| formula | case | theory | remark | restoring force on F at 7.32 fs [eV/Å] | restoring force on F at 15.45 fs [eV/Å] | restoring force on F at 23.26 fs [eV/Å] | restoring force on F at 34.26 fs [eV/Å] | restoring force on F at 46.98 fs [eV/Å] |
|---|---|---|---|---|---|---|---|---|
| fluorinated wurtzite ZnO(0001), with 5.6 bridging F per nm² | recoil ejection of F from the surface, 1.08 nm² slab at 0 K, F launched at 5.553 eV along the outward normal from 0.01 Å below the top atom, 3 bonds to substrate Zn, single run | r2SCAN molecular dynamics | the fragment may still share charge with the slab where its flight was stopped | 2.13 | 2.26 | 1.86 | 1.08 | 0.57 |